| Compound | Symmetry | Case | Functional | Remark | Result |
|---|---|---|---|---|---|
| a 4-layer stack of WS2 in AbA BaB AbA BaB stacking | - | sites lettered from the bottom, anions in capitals | LDA | not checked against measurements | valence band maximum relative to the vacuum above -5.326 eV; conduction band minimum relative to the vacuum above -4.339 eV |
| substitutional Rh at the Al site 4.2 Å below the Al/Ni-terminated NiAl(110) surface | - | - | r2SCAN+rVV10 on rescaled rev-vdW-DF2 geometries | the same calculation in rev-vdW-DF2 missed its lab check on pure metals | substitution energy (Rh taken from solid Rh, Al returned to solid Al) 1.32 eV |
| indium gallium zinc oxide InGaZnO₄ | #10 | Rh dopant on a Ga site, cation-ordered phase, lowest-total-energy configuration at each defect charge | r2SCAN | not checked against measurements | relaxation volume (charge +1, Fermi level at the valence band top) 5.7 Å³; relaxation volume (charge +1, Fermi level at the conduction band bottom) 8.9 Å³ |
| InF₃ (011̄2) surface | - | reaction In(OCH3)3* → In vacancy + In(OCH3)3(g) at a top In atom (originally bonded to 6 F), 1.17 nm² surface cell | RPBE//r2SCAN+rVV10 | not checked against measurements | desorption energy of the etch product 2.94 eV |
| alpha-Si₃N₄ | #159 | Ge dopant on a Si site, Wyckoff 6c, CN = 4 (N), d_avg = 1.74 Å | r2SCAN with HSE06 band edges | the host's gap may be too narrow | transition level above valence band (0/-2) 4.97 eV; transition level below conduction band (0/-2) 1.16 eV |
| freestanding ZrO₂ membrane with (100) faces and 6 cation layers, derived from the centrosymmetric Pbcn polymorph | - | Miller indices referred to a 5.0 × 5.6 × 5.2 Å cell, 1 H₂O adsorbed per 29 Å² surface cell on each side | PBEsol on r2SCAN+rVV10 geometries | not checked against measurements; the Pbcn crystal isn't quite a minimum | energy relative to the bulk monoclinic (P21/c) phase and free H2O at 0 K 385.6 meV per cation |
| single gas-phase pair of neutral Fe and Br atoms | - | lowest state found, E(AB) − E(A) − E(B) | scalar-relativistic LDA | not checked against measurements | interaction energy (1.2 Å apart) 38.27 eV; interaction energy (1.3 Å apart) 22.53 eV; interaction energy (1.4 Å apart) 12.46 eV; interaction energy (1.5 Å apart) 5.953 eV; interaction energy (1.6 Å apart) 1.772 eV; interaction energy (1.8 Å apart) -2.487 eV |
| wurtzite AlN | P63mc | interstitial C, charge -2, atom: Al with 1 C at 1.80 Å and 3 N at 1.89 to 1.92 Å, 1.8 Å from the defect | HSE06 ΔSCF on r2SCAN geometries | such values missed their lab check, which had only other elements | core-level Al 2p binding-energy shift (relative to the perfect crystal) -2.26 eV |
| elementary step cyclo-C5* → CCCCC* on the Rh(211) surface | - | ring-C5: a ring of bare carbon atoms | r2SCAN+rVV10//rev-vdW-DF2 | not checked against measurements; the surface itself rearranges; the slab's lower magnetic state isn't used | reaction energy (each species adsorbed separately) -1.69 eV |
| prereactive complex in the gas-phase abstraction reaction of H atoms with IrH(CO)₄ forming Ir(CO)₄ and H₂ | - | doublet spin state | PBE0-D3(BJ)//ωB97X-D3(BJ) | not checked against measurements; strong spin-orbit coupling is left out | enthalpy at 298 K relative to the separated reactants 0.0 kJ/mol |
| W (110), bare | - | reaction [C4H3N]H* + MoCl5 → [C4H3N]MoCl4* + HCl at a full inhibitor layer of pyrrole (bound by pyrrole → C4H4N* + ½ H2; 4.7 per nm²), 1.48 nm² supercell | optB88-vdW//r2SCAN+rVV10 | not checked against measurements; from a constrained structure, not a true saddle | transition-state energy (relative to the separated reactants) -0.64 eV |
| single gas-phase pair of neutral As and Os atoms | - | lowest state found, impact parameter b = 0, vs. Ecm | scalar-relativistic Hartree-Fock | not checked against measurements | distance of closest approach (at 1000 eV) 0.674 Å; distance of closest approach (at 3000 eV) 0.4988 Å |
| amorphous Ga-Zn oxide (Ga:Zn = 1:5) | - | H on metal at an O vacancy holding one H (charge +1) | LAK on r2SCAN geometries | such values missed their lab check, which had only other elements; a learned potential made the glass; some sites include a lasting rearrangement of the glass | size of the quadrupole coupling C_Q of ²H (mean over 6 sites) 0.062 MHz; size of the quadrupole coupling C_Q of ²H (lowest of 6 sites) 0.037 MHz; size of the quadrupole coupling C_Q of ²H (highest of 6 sites) 0.096 MHz; scatter (1σ) of the size of the quadrupole coupling C_Q of ²H (over 6 sites) 0.022 MHz |
| AlH3I adsorbed on Mo(110) | - | - | rev-vdW-DF2 | some starts fell apart, so it may be short-lived | shortest bond from adsorbate Al to surface Mo 2.59 Å; shortest bond from adsorbate H to surface Mo 1.85 Å; shortest bond from adsorbate I to surface Mo 2.91 Å; longest Al-H bond length within the adsorbate 1.80 Å; Al-I bond length within the adsorbate 2.72 Å |
| LaCl₃ (101̄0) surface | - | reaction La* + CO(g) → La(CO)* at a top La atom (originally bonded to 8 Cl), 1.96 nm² surface cell | rev-vdW-DF2//r2SCAN+rVV10 | not checked against measurements | reaction energy of the ligand's uptake -0.47 eV |
| reaction CH3C(CH2)C(CH3)CH3* → dmbd* + H* on Ru(0001) | - | dmbd: 2,3-dimethylbutadiene | harmonic transition-state theory on optB88-vdW//rev-vdW-DF2 | the same calculation in rev-vdW-DF2 missed its lab check on barriers | log10 of the forward rate constant in s⁻¹ (200 °C) 9.9; log10 of the forward rate constant in s⁻¹ (300 °C) 10.4; log10 of the forward rate constant in s⁻¹ (400 °C) 10.7; log10 of the backward rate constant in s⁻¹ (300 °C, per site at unit coverages) 5.6 |
| first transition state in the aqueous cleavage of the Si-O bond of Si(OH)3-OH by acetic acid | - | 3 further explicit waters, etchant at 1 mol/L, associative path; at this point: Si-O forms and H transfer | ωB97M-V/SMD//B3LYP-D4 | - | Si-O Wiberg bond order (bond to the leaving group) 0.70; intrinsic atomic orbital charge on the central Si 1.90 e; intrinsic atomic orbital charge on the leaving O -0.88 e; Si-O Wiberg bond order (forming bond) 0.36 |
| the aqueous cleavage of the Sn-O bond of Sn(CH3)(OH)2-OSn(OH)2CH3 (a cluster model of a tin-oxo resist) by oxalic acid | - | 3 further explicit waters, etchant at 1 mol/L, a path on which the metal first binds the new group | PBE0-D3(BJ)/SMD//B3LYP-D4 | this method missed its lab check; the metal has fewer neighbors than in many solids, so may react far more easily than its film; the metal may hold too few waters; ωB97M-V's barriers on metals are below measured ones; forms with a further bridge, which can be much lower, were left out | Gibbs energy barrier at 25 °C (largest rise from the reactants or any minimum reached first) 34.4 kJ/mol; log10 of the Eyring rate per bond in s⁻¹ (25 °C, 1 mol/L of etchant) 6.8 |
| fluorinated wurtzite ZnO(10-10), with 11.9 F per nm² | - | Cl atom (bonded to 3 Zn of the surface) of reacted MoO2Cl2 (split into ClMoO2 (on F, O and Zn) and Cl (on Zn)), coverage 0.75 × 10¹⁴ cm⁻² | PBEsol ΔSCF on r2SCAN+rVV10 geometries | its lab check passed, but had no case like this; the surface is metastable, as it has a lower form; other products may be lower | core-level Cl 2p3/2 binding energy (from the vacuum level of the adsorbate-free surface, calibrated to one measured line) 205.83 eV |
| gaseous C2F3Br | - | name: bromotrifluoroethylene | PBE0-D3(BJ)//ωB97X-D3(BJ) | not checked against measurements | adiabatic electron affinity 0.66 eV; anion vertical detachment energy 3.01 eV |
| 4H-SiC | P63mc | Cu on Si's site, on the hexagonal site of Si, net spin 3 μB at charge 0 and 2 μB at charge -1 | HISS | such values missed their lab check | relaxation energy (charge 0, from the geometry of charge -1) 0.29 eV; Huang Rhys factor (charge 0, from the geometry of charge -1) 4.8; effective phonon energy (charge 0, along the 0/-1 configuration coordinate) 50 meV; relaxation energy (charge -1, from the geometry of charge 0) 0.30 eV; Huang Rhys factor (charge -1, from the geometry of charge 0) 4.8; effective phonon energy (charge -1, along the 0/-1 configuration coordinate) 52 meV |
| HfCl4 adsorbed on chlorinated rutile TiO2(110), with 2.6 terminal Cl and 2.6 bridging Cl per nm² | - | coverage 0.87 per nm², intact | RPBE-D3//r2SCAN+rVV10 | not checked against measurements; depends on the slab's thickness | adsorption energy (negative if bound) -0.55 eV |
| titanium nitride Ti₂N | #136 | H bound to the N vacancy, H coordinated by 6 Ti, vacancy formation energy included, H referenced to H₂ gas and removed N to elemental N | r2SCAN+rVV10 on rescaled r2SCAN geometries | not checked against measurements | solution energy (without zero-point energy) 3.78 eV; solution energy (with zero-point energy from r2SCAN) 3.81 eV |
| Si(001)-(2×1):Cl | - | reaction GeCl2(g) + Cl* → GeCl3* (insertion in a surface bond) at a surface Ge atom next to Ge, 2.36 nm² surface cell | r2SCAN+rVV10 | not checked against measurements | adsorption energy before reaction (negative if bound) -0.39 eV; reaction energy (from the separated reactants to the product) -0.73 eV |
| Cu atom inserted into amorphous LaAlO₃ | - | charge state +1, averaged over cells | DD-PBE0 on r2SCAN geometries | not checked against measurements; a learned potential made the glass | barrier to migrate 10 Å from its lowest site 1.76 eV |
| dissociative electron ionisation of an isolated CH₃CHF molecule into CH₃CF⁺, atomic hydrogen and 2 outgoing electrons | - | parent molecule: 1-fluoroethyl radical | PBE0-D3(BJ)//ωB97X-D3(BJ) | not checked against measurements | thermochemical threshold energy at 0 K 12.61 eV |
| gaseous FeCpH | - | name: (cyclopentadienyl)hydridoiron | ωB97M-V//ωB97X-D3(BJ) | - | ground-state spin multiplicity 5 |
| rhodium silicide Rh₂Si | #62 | Si-rich by 0.2 at.% | r2SCAN + transition-state theory with r2SCAN vibrations | this method missed its lab check on diffusion in compounds; a lower path may exist | Arrhenius activation energy at 300 °C of the net-transport (not tracer) diffusivity of Si (along a) 1.57 eV; log10 of the net-transport (not tracer) diffusivity of Si in cm²/s at 100 °C (along a) -26.5; log10 of the net-transport (not tracer) diffusivity of Si in cm²/s at 300 °C (along a) -19.0; log10 of the net-transport (not tracer) diffusivity of Si in cm²/s at 400 °C (along a) -16.9; prefactor of the net-transport (not tracer) diffusivity of Si (along a) 7e-06 cm²/s; activation volume of the net-transport (not tracer) diffusivity of Si (along a) 0.84 atomic volumes |
| β-Ga₂O₃ | - | As dopant on a Ga site, charge +2, on the Ga site with 4 O at 1.84 to 1.87 Å, atom: Ga with 4 O at 1.82 to 1.93 Å, 3.1 Å from the defect | r2SCAN | - | Bader charge of Ga (ground state) 1.92 e; change in the Bader charge of Ga (from the perfect crystal) 0.01 e |
| gas-phase reaction Se(OtBu)2 → Se(OtBu) + OtBu | - | - | a collision-limit estimate on ωB97M-V//PBE0-D3(BJ) | not checked against measurements | log10 of an upper bound on the high-pressure rate constant in s⁻¹ (200 °C) -6.4; log10 of an upper bound on the high-pressure rate constant in s⁻¹ (300 °C) -1.7; log10 of an upper bound on the high-pressure rate constant in s⁻¹ (400 °C) 1.6 |
| OH-terminated amorphous SiO₂ (4.1 OH nm⁻²) | - | C atom (in CH3; bonded to 3 H, and to Si of the surface) of reacted AlMe3 (split into C2H6Al (on O) and CH3 (on Si)), coverage 0.69 × 10¹⁴ cm⁻² | PBEsol ΔSCF on r2SCAN+rVV10 geometries | its lab check passed, but had no case like this; one small patch, and a learned potential made the glass; the surface is metastable, as it has a lower form; other products may be lower | core-level C 1s binding energy (from the vacuum level of the adsorbate-free surface, calibrated to one measured line) 290.60 eV |
| bare C54-TiSi2(001) | - | MoCl5 adsorbed on a full inhibitor layer of butylphosphonic acid (bound by BuPO3H2 → PC4H10O3* + H*; 3.8 per nm²), 1.57 nm² cell | transition-state theory on optB88-vdW//r2SCAN+rVV10 | not checked against measurements; each molecule is taken to wait as the bound ion; the adsorbed precursor is ionized, so this holds only at about one per cell; the slab has a lower form; with estimated vibrations | Arrhenius activation energy of molecular desorption (400 °C) 1.86 eV; log10 of the rate constant of molecular desorption in s⁻¹ (250 °C) -1.1; log10 of the rate constant of molecular desorption in s⁻¹ (400 °C) 2.9; log10 of the rate constant of molecular desorption in s⁻¹ (550 °C) 5.5 |